Simulation summary

- amorphous In-Ga oxide (In:Ga = 1:2), O atom (of a hydroxyl; neighbours Ga at 1.85 Å (which has 4 O), In at 2.20 Å (6 O); H at 1.003 Å; 1.0 Å from the defect) at interstitial H (charge +1; as a hydroxyl; nearest metals Ga at 2.4 Å, Ga at 2.5 Å, In at 2.6 Å, Ga at 2.9 Å and In at 3.3 Å): HSE06 on r2SCAN geometries (remark: such values missed their lab check; a learned potential made the glass; includes a lasting rearrangement of the glass) quadrupole coupling C_Q of ¹⁷O 6.65 MHz, field-gradient asymmetry η 0.65
- amorphous In-Ga-Zn-O (In:Ga:Zn = 2:3:1), O atom (bonded to 1 Ga and 3 Zn at 1.88 to 2.07 Å), defect-free, melt-quenched sample 5: DFT-r2SCAN (remark: such values missed their lab check; a learned potential made the glass) quadrupole coupling C_Q of ¹⁷O -2.01 MHz, field-gradient asymmetry η 0.53
- amorphous In-Ga-O with In:Ga = 2:1, O atom (of a hydroxyl; neighbours In at 2.23 Å (which has 6 O), In at 2.26 Å (5 O); H at 0.971 Å; 0.97 Å from the defect) at interstitial H (charge +1; as a hydroxyl; nearest metals In at 2.6 Å, In at 2.6 Å, In at 2.8 Å, Ga at 2.8 Å and Ga at 3.0 Å): LAK on r2SCAN geometries (remark: such values missed their lab check; a learned potential made the glass; the sign means little, as η is near 1) quadrupole coupling C_Q of ¹⁷O 6.72 MHz, field-gradient asymmetry η 0.90
- amorphous In-Ga-Zn-O (In:Ga:Zn = 3:2:1), O atom (bonded to 3 In and 1 Zn at 2.00 to 2.22 Å), defect-free, melt-quenched sample 5: DFT-r2SCAN (remark: such values missed their lab check; a learned potential made the glass) quadrupole coupling C_Q of ¹⁷O 1.00 MHz, field-gradient asymmetry η 0.45